Calculated properties

We ran r²SCAN+rVV10 on the band of the scissor of CH2 bonded to C and S (one mode per cell) at the reacting site after the step EtSH → SEt* + H* (EtSH dissociates at a bond to H) on bare Ru(0001) surface (1.0 nm² cell) (remark: such values missed their lab check in r2SCAN+rVV10; the product may have lower forms) and found that its harmonic wavenumber is 1439 cm^-1.
We ran RPBE//rev-vdW-DF2 on the Al(CH₃)₂* fragmentation step giving Al(CH₃)* + CH₃* on an Cu(111) slab and found that its intrinsic activation energy of the surface step, from the adsorbed reactant is 0.68 eV.